- La2 O1 Y2 (space group P4/mmm), lutetium atom occupying an yttrium lattice site (14-fold site), 1 of 12 replaced: r2SCAN density of states within about 0.4 eV of the Fermi energy 0.924 states/eV per atom
- NiCu2AgAl (space group Pm): PBEsol density of states within about 0.4 eV of the Fermi energy 0.629 states/eV per atom, spin polarisation near the Fermi level -12.32 %, maximum site-projected spin moment 0.188 Bohr magnetons, enthalpy of mixing ΔH_mix from the R3m end members NiCu3Al and NiAg3Al 41.33 meV per atom
- Ge3 Ta4 V1 (space group C2/c), neutral vacant germanium site (next to 2 Ge and 8 Ta), 32 atoms per supercell: HSE12 density of states within about 0.4 eV of the Fermi energy 0.353 states/eV per atom
- Ru1 Sn2 (space group I4/mcm), bismuth atom occupying a ruthenium lattice site, 1 of 8 replaced: r2SCAN density of states within about 0.4 eV of the Fermi energy 0.489 states/eV per atom
- Fe7CoB4 (space group Amm2): HSE06 density of states within about 0.4 eV of the Fermi energy 0.312 states/eV per atom, spin polarisation near the Fermi level -23.82 %, maximum site-projected spin moment 3.017 Bohr magnetons
- ScCuGa2 (space group P4/mmm), Hf substituting for Sc, 1 in 8: HSE06 density of states within about 0.4 eV of the Fermi energy 0.392 states/eV per atom
- Ba1 Ge1 O6 Os1 (space group P312), neutral interstitial barium, 27 atoms per supercell: PBEsol density of states within about 0.4 eV of the Fermi energy 0.542 states/eV per atom
- B1 Ca1 N1 Ru1 (space group P4/nmm), phosphorus atom occupying a nitrogen lattice site, 1 of 8 replaced: LDA density of states within about 0.4 eV of the Fermi energy 0.377 states/eV per atom